Task: estimate the r2SCAN result for interstitial ruthenium atom at a pure-edge Lomer dislocation in silicon (Si) in Fd-3m, #227 (Burgers vector 1/2⟨110⟩, line along ⟨110⟩, glide plane (001), core structure: 5/7 ring, one defect per 15.4 Å of line) (remark: this method missed its lab check; the crystal between the cell's cores is strongly sheared).
Answer: dislocation binding energy of the defect with charge 0, positive if attractive 0.43 eV and dislocation binding energy of the defect with charge -1, positive if attractive 0.88 eV